When SnPbZn2SeTe3 (space group Pm, monoclinic) (on the lattice of SnPbCd2SeTe3) is calculated with r²SCAN50+SOC, the calculated band gap Eg is 2.5 eV.